hexagonal ScFe<sub>3</sub>Si<sub>2</sub> (20-21) (space group P6/mmm)
functional: r2SCAN
surface energy: 2.12 J/m2

trigonal Zr<sub>6</sub>N (space group P-31m)
functional: r2SCAN
phonon-limited resistivity at 300 K along the best direction in r2SCAN: 78.40 μΩ cm

Sr3Sn2O7 (space group Cmcm)
functional: r²SCANh
energy of formation: -2.57 eV/atom

ZnRuO4 (space group P2/c), gap: HSE06
functional: Meep, on r²SCAN with the gap of HSE06
mask's difference in best focus between two pitches: 9.6 nm
contrast of the mask's dense lines: 100 %

tetragonal AgMg<sub>2</sub>AlS<sub>4</sub> (space group I-42m)
functional: r²SCAN's bands fitted to HSE06's (with spin-orbit coupling)
band gap of the bands used, in HSE06 with spin-orbit coupling: 3.54 eV

tetragonal GdRuPO (space group P4/nmm)
functional: r2SCAN
volume: 15.9 Å³/atom

orthorhombic TaNb<sub>12</sub>Al<sub>3</sub> (114) (space group Pmmm)
functional: r2SCAN
surface energy: 2.32 J/m2

monoclinic Ba<sub>3</sub>Ru<sub>2</sub>O<sub>9</sub> (space group C2/c)
functional: r²SCAN+U
largest atomic moment: 0.94 μB
magnetisation: 0.00 T
lead of parallel spins over the best other order: -1 meV per magnetic atom